Task: estimate the MS2 result for a sheet of TaMoSe4 (Cm) (1 layer) (remark: doubtful: it includes the strain energy of another functional's geometry).
Answer: energy of cleavage 0.0 J m-2

Task: estimate the PBE+D3(BJ) result for an ultrathin sheet of Hf2VSe6 (C2/m, monoclinic) (2 monolayers).
Answer: energy of cleavage 0.5 J m-2